Computed values

- amorphous AlF3, ligand transfer F* + AlH(CH3)2 → H* + AlF(CH3)2, which hands H to a top Al atom (originally bonded to 5 F), 1.39 nm² cell: HSE06-D3(BJ)//r2SCAN+rVV10 (remark: not checked against measurements; one site of one small amorphous model) energy of the most strongly bound state found (relative to the separated reactants) -2.22 eV, reaction energy (from the most strongly bound state found to the separated products) 2.06 eV